Q: What does r2SCAN linear response give for MnIBr (No. 17) (transition: Néel)?
A: The Weiss temperature from linear-response exchange parameters is -263 K, the width of the magnon spectrum calculated by linear response is 28 meV and the magnon velocity from linear response is 12.4 km s⁻¹.